Simulation summary

- wurtzite ZnO with 4.17% Co on the cation sublattice, zero stress, single Zn46Co2O48 SQS, homogeneous polarization switching via the nonpolar h-BN-like phase: r2SCAN meta-GGA (remark: not checked against measurements; a structure has almost no gap, so the k-mesh may be too coarse) energy barrier to polarisation reversal, ΔE_b 119.3 meV per formula unit, energy of the polarization-reversed state with respect to the starting state, for a fixed dopant arrangement 0.0 meV per formula unit
- amorphous In-Ga-Zn oxide (In:Ga:Zn = 2:3:1), H atom (neighbours Ga at 1.54 Å (which has 5 O); nearest O at 2.21 and 2.37 Å) at interstitial H (charge -1; as H on metal; nearest metals Ga at 1.5 Å, Ga at 2.5 Å, Ga at 2.7 Å, In at 2.9 Å and In at 3.2 Å): LAK on r2SCAN geometries (remark: such values missed their lab check, which had only other elements; a learned potential made the glass; usually not the lowest form at this charge) nuclear quadrupole coupling constant C_Q of ²H 0.082 MHz, asymmetry parameter of the nuclear quadrupole interaction 0.05
- amorphous In-Zn-O with In:Zn = 1:5, O atom (bonded to 4 Zn; 3.38 Å from the defect) at interstitial H (charge +1; as a hydroxyl; nearest metals Zn at 2.3 Å, Zn at 2.4 Å, In at 2.5 Å, In at 2.7 Å and Zn at 2.9 Å): LAK on r2SCAN geometries (remark: such values missed their lab check; a learned potential made the glass) electric quadrupole coupling constant C_Q of the O-17 nucleus -1.63 MHz
- HCOOH(ads) → HCOO(ads) + H(ads) on Ru(0001) at an O precoverage of 9.8 nm⁻², slab cell with a surface area of 1.02 nm²: RPBE//rev-vdW-DF2 (remark: any barrier to entering the layer is left out) transition-state level on the energy profile, with the gas-phase reactant as zero 0.68 eV